* V4CrNiO12 [P1]: r²SCAN+U 11 component of the elastic stiffness tensor in Voigt notation 118 GPa, 12 component of the elastic stiffness tensor in Voigt notation 53.3 GPa, 13 component of the elastic stiffness tensor in Voigt notation 59.6 GPa, 22 component of the elastic stiffness tensor in Voigt notation 143 GPa, 23 component of the elastic stiffness tensor in Voigt notation 41.1 GPa, 33 component of the elastic stiffness tensor in Voigt notation 126 GPa
* Pd4BaB [Pnma]: DFT-r2SCAN 44 component of the elastic stiffness tensor in Voigt notation 31.4 GPa, 55 component of the elastic stiffness tensor in Voigt notation 50.5 GPa, 66 component of the elastic stiffness tensor in Voigt notation 33.8 GPa